According to spin-polarized r2SCAN+rVV10 on geometries relaxed without spin, a wurtzite Al₀.₆₇Sc₀.₃₃N(0001) film sandwiched between two Pt(111) electrodes under short-circuit boundary conditions (8 cation planes thick, ordered alloy with zigzag chains of the rarer cation, fcc Pt strained to fit the film, abrupt single-domain model, with 1/3 N removed and 1/3 O added for each outermost cation at its top interface, polarized toward the top interface) (remark: not checked against measurements; includes any change in the interface's reconstruction) has an energy change from the stoichiometric interface (relative to N2 and O2 at 0 K, uncorrected) of -3.62 eV per N replaced.